The band of the Si-O stretch of OH bonded to Hf and Si (one mode per cell) at the reacting site before the step O-H* + O-HfI3* → (O)2HfI2* + HI (earlier: HfI4 binds at O-H and loses I as HI) on amorphous SiO2 surface model (OH coverage = 4.1 nm⁻²) (1.5 nm² per periodic cell) was studied in PBEsol (remark: not checked against measurements; one small patch, and a learned potential made the glass), where its surface-normal component of the infrared intensity per cell equals 20 km/mol.